According to r²SCAN, an O atom (bonded to 3 In and 1 Zn; 2.66 Å from the defect) at interstitial H (charge -1; as H on metal; nearest metals Zn at 1.7 Å, In at 1.9 Å, Zn at 2.6 Å, Zn at 3.4 Å and Ga at 3.4 Å) in InGaZnO4 in the amorphous state (remark: such values missed their lab check; a learned potential made the glass; usually not the lowest form at this charge) has a ¹⁷O quadrupolar coupling constant C_Q of -1.76 MHz and an EFG asymmetry parameter η of 0.09. At the r2SCAN-D4//ωB97X-D3(BJ) level, the reactant complex of the gas-phase abstraction Pt(MeCp)(CH3)3 + CH3 → Pt(MeCp)(CH2)(CH3)2 + CH4 (spin multiplicity 2) (remark: not checked against measurements) shows a relative enthalpy at 298 K (vs. separated reactants) of -2.4 kJ/mol. At the rev-vdW-DF2 level, the elementary step CNH* → NH* + C* on Mo3Si(110) with Si termination (remark: not checked against measurements) shows a reaction energy for separately adsorbed reactants and products of -0.04 eV. At the r²SCAN level, Hf substituting for Al at the (110) antiphase boundary in cubic NiAl (Pm-3m) (1/2[1-11] translation, with the structure then moved off ideal parallel to the fault plane) (remark: not checked against measurements) shows a ΔE_seg (site adjacent to the fault plane, nearest position, negative = segregation favored) of -0.193 eV. According to RPBE, Zn diffusion in bulk fcc Cu (remark: the same calculation in r2SCAN missed its lab check) has an activation energy of diffusion, Ea, with any defect formation energy included of 1.64 eV. At the r2SCAN+rVV10 level, O-substituted wurtzite Al0.75Sc0.25N (anion-site fraction 12.5%) with compensating cation vacancies (cation-site fraction 4.17%) (zero stress, one Al34Sc12N42O6 special quasirandom structure (SQS)) shows a basal-plane static dielectric constant at fixed strain of 8.72 and a static dielectric constant along c at fixed strain of 11.62. At the r2SCAN-D4//rev-vdW-DF2 level, solid Zn(C7H9N)2(C2H3OS)2 (C7H9N has SMILES Cc1cncc(C)c1, C2H3OS has SMILES CC(=O)[S-]) (molecular crystal, space group P-1, Z = 2 in the primitive cell) (remark: the same calculation in rev-vdW-DF2 missed its lab check on differences between like compounds) shows a static-lattice sublimation energy of 176.4 kJ/mol, an enthalpy of sublimation at 298 K, estimated as the static sublimation energy minus 2RT of 171.4 kJ/mol and a static sublimation energy (D4 dispersion term only) of 97.2 kJ/mol. According to RPBE//rev-vdW-DF2, Ir(EtCp)(chd) adsorbed on Ir(111) precovered with 7.4 O per nm² (1.61 nm² cell, chd: 1,3-cyclohexadiene) (remark: the same calculation in rev-vdW-DF2 missed its lab check on clean surfaces; includes a transfer of charge that depends on the cell, and is probably overstated; an adsorbed state may be short-lived) has an adsorption energy E_ads (negative = bound) of 0.17 eV.